DFT results

formula  symmetry  theory  result
ZnAuRhTi  P4mm  r²SCAN  average Bader charge of Ti 1.47 e; average Bader charge of Rh -1.04 e; average Bader charge of Au -0.88 e; average Bader charge of Zn 0.44 e
La6Sb2Se3S  C2/m  r²SCAN+rVV10  average Bader charge of La 1.56 e; average Bader charge of Sb -1.67 e; average Bader charge of Se -1.48 e; average Bader charge of S -1.59 e
GaCuYCa  F-43m  r²SCAN  average Bader charge of Ca 1.31 e; average Bader charge of Y 1.51 e; average Bader charge of Cu -1.19 e; average Bader charge of Ga -1.63 e
FrAg3S2  P-3m1  r²SCAN+rVV10  average Bader charge of Fr 0.82 e; average Bader charge of Ag 0.22 e; average Bader charge of S -0.75 e
Ba2NdIrO6  Fm-3m  r²SCAN  average Bader charge of Ba 1.59 e; average Bader charge of Nd 2.12 e; average Bader charge of Ir 2.08 e; average Bader charge of O -1.23 e
Sn3InAu4Ba2  P-4m2  r²SCAN  average Bader charge of Ba 1.32 e; average Bader charge of Au -0.98 e; average Bader charge of In 0.39 e; average Bader charge of Sn 0.30 e
IrNi5  P-62m  r²SCAN  average Bader charge of Ni 0.11 e; average Bader charge of Ir -0.53 e
Pd5Mn2Ge  Pbam  r²SCAN  average Bader charge of Mn 0.95 e; average Bader charge of Pd -0.45 e; average Bader charge of Ge 0.35 e
Y5Si2Te2  Cmce  r²SCAN+rVV10  average Bader charge of Y 1.49 e; average Bader charge of Si -2.13 e; average Bader charge of Te -1.60 e
FeSnB2O6  P-1  r²SCAN+U  average Bader charge of Fe 1.55 e; average Bader charge of Sn 2.65 e; average Bader charge of B 2.42 e; average Bader charge of O -1.51 e
Mg3Rb2SiAs4  C222  r²SCAN+rVV10  average Bader charge of Rb 0.79 e; average Bader charge of Mg 1.59 e; average Bader charge of Si 0.80 e; average Bader charge of As -1.79 e
C15H10N4O2  P-1  r²SCAN+rVV10  average Bader charge of C 0.29 e; average Bader charge of H 0.09 e; average Bader charge of O -1.20 e; average Bader charge of N -0.71 e
CuNi4Cr  P4/mmm  r²SCAN  average Bader charge of Cr 0.61 e; average Bader charge of Ni -0.16 e; average Bader charge of Cu 0.04 e
GaPd5Mg4  P4/mmm  r²SCAN  average Bader charge of Mg 1.58 e; average Bader charge of Pd -1.38 e; average Bader charge of Ga 0.56 e
AuRhV  Cmcm  r²SCAN  average Bader charge of V 0.99 e; average Bader charge of Rh -0.71 e; average Bader charge of Au -0.27 e
BaCaSn3  Cmcm  r²SCAN  average Bader charge of Ba 1.27 e; average Bader charge of Ca 1.38 e; average Bader charge of Sn -0.88 e
AuPtPdLa2  P21/m  r²SCAN  average Bader charge of La 1.52 e; average Bader charge of Pd -0.59 e; average Bader charge of Pt -1.26 e; average Bader charge of Au -1.18 e
PdMg2Ba2  C2/c  r²SCAN  average Bader charge of Ba 0.94 e; average Bader charge of Mg 0.42 e; average Bader charge of Pd -2.71 e
NiTlNaCl6  P-31c  r²SCAN+U+rVV10  average Bader charge of Na 0.89 e; average Bader charge of Tl 1.41 e; average Bader charge of Ni 1.19 e; average Bader charge of Cl -0.58 e
TaAgK2Se4  Fddd  r²SCAN+rVV10  average Bader charge of K 0.84 e; average Bader charge of Ag 0.21 e; average Bader charge of Ta 1.76 e; average Bader charge of Se -0.91 e
ZnTi4C3  P63/mmc  r²SCAN  average Bader charge of Ti 1.65 e; average Bader charge of Zn -0.87 e; average Bader charge of C -1.91 e
Ag11Sb3  Amm2  r²SCAN  average Bader charge of Ag 0.01 e; average Bader charge of Sb -0.05 e
Ni7Ge3  C2/m  r²SCAN  average Bader charge of Ni -0.07 e; average Bader charge of Ge 0.17 e
SnAlPd14  P4/mmm  r²SCAN  average Bader charge of Pd -0.20 e; average Bader charge of Al 1.78 e; average Bader charge of Sn 0.96 e
ordered Ba0.8Sr0.2S  Immm  r²SCAN+rVV10  average Bader charge of Ba 1.46 e; average Bader charge of Sr 1.54 e; average Bader charge of S -1.47 e
C6H8MnN2O4S  Cmcm  r²SCAN+rVV10  average Bader charge of N -1.24 e; average Bader charge of H 0.25 e; average Bader charge of Mn 1.55 e; average Bader charge of C 0.10 e; average Bader charge of O -1.43 e; average Bader charge of S 4.06 e
GaCr2V4  R-3m  r²SCAN  average Bader charge of V 0.32 e; average Bader charge of Cr -0.19 e; average Bader charge of Ga -0.92 e
ZnRu4Ti3  R-3m  r²SCAN  average Bader charge of Ti 1.44 e; average Bader charge of Ru -1.12 e; average Bader charge of Zn 0.17 e
Zn5Ca2Si  Cmcm  r²SCAN  average Bader charge of Ca 1.38 e; average Bader charge of Zn -0.34 e; average Bader charge of Si -1.07 e
KMn2Cr3Te8  C2/m  r²SCAN+rVV10  average Bader charge of K 0.83 e; average Bader charge of Mn 0.96 e; average Bader charge of Cr 0.98 e; average Bader charge of Te -0.71 e
cubic Cu3B7O13Cl boracite  -  r²SCAN+U  average Bader charge of Cu 1.32 e; average Bader charge of B 2.43 e; average Bader charge of O -1.56 e; average Bader charge of Cl -0.75 e
LiFr2F3  C2/m  r²SCAN  average Bader charge of Fr 0.91 e; average Bader charge of Li 0.90 e; average Bader charge of F -0.91 e